DFT results

- N on O's site near the interface of amorphous Al2O3 on β-Ga2O3(-201), 1.1 Å into the β-Ga2O3 from interface 1: TASK (remark: one site in one model; shallow levels aren't counted) stable charge with the Fermi level at the VBM of β-Ga2O3 1 e, stable charge with the Fermi level at the CBM of β-Ga2O3 -1 e